We ran transition-state theory on r2SCAN+rVV10 on the reaction [C6H6N]* + Ru(chd)(CO)3 → [C6H6N]Ru(chd)(CO)2* + CO (Ru(chd)(CO)3 = tricarbonyl(1,3-cyclohexadiene)ruthenium) at a full inhibitor layer of aniline (bound by aniline → C6H6N* + ½ H2; 4.5 per nm²), less one molecule per cell, on clean TiN (100) facet (1.78 nm² supercell, gas pressure 10 Pa) (remark: not checked against measurements; a spectator ligand has slipped on or left its metal; an unconfirmed saddle; the separated products may be too high; with estimated vibrations) and found that its log10 of the net rate per site in s⁻¹, ignoring competing reactions (150 °C) is -22.4, its log10 of the net rate per site in s⁻¹, ignoring competing reactions (250 °C) is -18.5 and its log10 of the net rate per site in s⁻¹, ignoring competing reactions (350 °C) is -15.8. When the reaction HfCl4 → HfCl3* + Cl* at a full inhibitor layer of (dimethylamino)trimethylsilane (bound by SiMe3(NMe2) → SiC3H9* + C2H6N*; 1.2 per nm²) on (2×1) oxygen-covered W(110) surface (½ ML in threefold sites) (1.70 nm² supercell, gas pressure 10 Pa) is calculated with transition-state theory on r2SCAN+rVV10 (remark: not checked against measurements; a higher saddle may lie on the way; no saddle was found; the product can fall back, so it assumes a further step that takes 1 s; the products lie above the transition state; with estimated vibrations), the log10 of the net rate per site in s⁻¹, ignoring competing reactions (150 °C) is -2.1, the log10 of the net rate per site in s⁻¹, ignoring competing reactions (250 °C) is -1.7 and the log10 of the net rate per site in s⁻¹, ignoring competing reactions (350 °C) is -1.6. We ran transition-state theory on rev-vdW-DF2//r2SCAN+rVV10 on bis(ethylcyclopentadienyl)ruthenium adsorbed on a full inhibitor layer of (tert-butyl)(dimethylamino)dimethylsilane (bound by SiMe2(tBu)(NMe2) + H* → SiC6H15* + C2H7N; 2.1 per nm²) on amorphous SiO2 film surface with an areal OH density of 4.1/nm² (supercell area of 1.45 nm²) (remark: not checked against measurements; one patch of a glass that a learned potential made; the slab has a lower form; with estimated vibrations) and found that its Arrhenius activation energy of molecular desorption (250 °C) is 0.66 eV, its log10 of the rate constant of molecular desorption in s⁻¹ (150 °C) is 10.4, its log10 of the rate constant of molecular desorption in s⁻¹ (250 °C) is 11.9 and its log10 of the rate constant of molecular desorption in s⁻¹ (350 °C) is 12.9. We ran transition-state theory on optB88-vdW//r2SCAN+rVV10 on MoCl5 adsorbed on a full inhibitor layer of butanethiol (bound by BuSH → C4H9S* + H*; 4.4 per nm²), less one molecule per cell, on bare (010) surface plane of NiSi (Pnma indexing, shortest cell edge along b) (1.13 nm² supercell, gas pressure 10 Pa) (remark: not checked against measurements; the reference layer relaxed to a lower form; the slab has a lower form; with estimated vibrations) and found that its log10 of the equilibrium fractional coverage by the intact molecule, ignoring reactions (400 °C) is -1.6.